Formula	Space group	Case	Method	Result
GdAgTi2O6	Pmc21, no. 26	-	DFT (r2SCAN)	modulus of elasticity in shear 70 GPa; elastic modulus 185 GPa
Zn3CoTe4	P-43m, no. 215	-	r²SCAN+rVV10	bulk modulus 52 GPa
UW4C4	I4/m, no. 87	(130) slab	DFT (r2SCAN)	E_surf 2.3 J/m2
NaNpO4	C2/m, no. 12	-	r²SCAN+U	formation energy from the elements -2.4 eV per atom
Cs4TiSiAs4	I222, no. 23	temperature: 900, bands: hse06, carriers: holes, doping: 19	strained cells' levels (r²SCAN, without spin-orbit coupling)	DP constant for holes 0.9 eV
Sc4TiO8	Amm2, no. 38	-	DFT (r2SCAN)	formation energy from the elements -3.7 eV per atom
W2Re4B3	Ima2, no. 46	-	r²SCAN+rVV10	magnetic moment per atom 0.0 μB/atom
Rh3Sn2Bi	P-62m, no. 189	(10-10) slab	DFT (r2SCAN)	work function φ 4.2 eV